At the mBJ level, ordered Si0.5Ge1.5As2O in P1, No. 1 shows a conduction-band effective mass of 0.33 m_0.
According to PBEsol, K5Sr2As3 in I4/mmm, No. 139 has a ΔH_f of -0.58 eV atom⁻¹.
According to PBE, Nb2C in P-3m1 (remark: doubtful) has a mean magnitude of the group velocity on the Fermi surface of 2.780 10⁵ m/s.
According to r2SCAN, a neutral Ti vacancy (V_Ti) (site 3 of 4) in ordered Hf0.25Ti1.75N in Amm2, No. 38 (24 atoms per supercell) has an avg. 1NN radial relaxation around the defect (+ outward, − inward) of 0.038 Å and a displacement d_max of the most displaced host atom of 0.111 Å.